With r2SCAN, we obtain for LiYbW2O8 in P2/c an electron effective mass along c of 19 m0.

With r2SCAN, we obtain for Rh3Ca2Li in R-3m, no. 166 a volume per atom of 17.9 Å³ per atom.

Calculations on PdRh4La6 in I-42m, no. 121 with r2SCAN yield a La 5d partial density of states at the Fermi level per eV per La atom of 0.65, a La 4f partial density of states at the Fermi level per eV per La atom of 0.063, a Rh 4d partial density of states at the Fermi level per eV per Rh atom of 0.16 and a Pd 4d partial density of states at the Fermi level per eV per Pd atom of 0.11.

With r2SCAN, we obtain for InMgSr2 in Cmcm, no. 63 a bulk modulus K of 27 GPa.

Calculations on MgZrRh2 in Fm-3m with r2SCAN yield a formation enthalpy of -0.85 eV per atom.

With r2SCAN, we obtain for FrClF3 in I4/mmm, no. 139 a VB1–VB2 splitting of 0.05 eV.

With r2SCAN, we obtain for AgZn2F5 in Cmcm a B/G of 3.59, a longitudinal acoustic velocity of 4.38 km s⁻¹, a sound velocity vT (shear mode) of 1.97 km s⁻¹, an average elastic wave velocity vm of 2.23 km s⁻¹, a TD of 283 K and a minimum lattice thermal conductivity of 0.84 W/mK.

With r2SCAN, we obtain for SnPtMgLi in F-43m, no. 216 a Li–Mg nearest-neighbor distance of 2.79 Å, a Li–Sn nearest-neighbor distance of 2.79 Å and a Mg–Pt nearest-neighbor distance of 2.79 Å.

With r2SCAN, we obtain for K3SiH7 in C2/m an average QTAIM atomic volume of K of 22.1 Å3, an average QTAIM atomic volume of Si of 4.8 Å3 and an average QTAIM atomic volume of H of 12.9 Å3.

With HSE06, we obtain for YCu3P2 in C2/m a calculated bandgap energy of 0.00 eV.

With r2SCAN+rVV10, we obtain for InSbSe3 in Pnma, no. 62 a number of electrons in occupied 5s states per In atom of 1.0, a VBM-referenced center of mass of the occupied In 5s partial DOS of -5.61 eV, a number of electrons in occupied 5p states per In atom of 1.6, a number of electrons in occupied 5s states per Sb atom of 1.9, a VBM-referenced center of mass of the occupied Sb 5s partial DOS of -8.21 eV and a number of electrons in occupied 5p states per Sb atom of 2.5.

Calculations on Co2MoGe3 in Pmc21, no. 26 with r2SCAN yield an average net Bader charge per Mo atom of 0.45 e, an average net Bader charge per Co atom of -0.05 e and an average net Bader charge per Ge atom of -0.12 e.

With r2SCAN, we obtain for Ba2Cm(BO3)2Cl in P21/m, no. 11 a formation enthalpy of -3.11 eV per atom.

With r2SCAN, we obtain for CuYEuSeS2 in Cmcm, no. 63 a net magnetization of 0.60 T.

Calculations on AgCs2Br7 in I4/mmm, no. 139 with r2SCAN+rVV10 yield a Vzz at the Cs nucleus of 1.30 ×10²¹ V/m², an asymmetry parameter of the electric field gradient at Cs of 0.00, a magnitude of the Cs quadrupole coupling constant of 0.108 MHz, a Cs NQR frequency ν_NQR (highest line) of 0.023 MHz, a Vzz at the Ag nucleus of -9.22 ×10²¹ V/m² and an asymmetry parameter of the electric field gradient at Ag of 0.00.

Calculations on YScZn2Sn2 in P63/mmc with r2SCAN yield an average net Bader charge per Y atom of 1.58 e, an average net Bader charge per Sc atom of 1.49 e, an average net Bader charge per Zn atom of -0.42 e and an average net Bader charge per Sn atom of -1.11 e.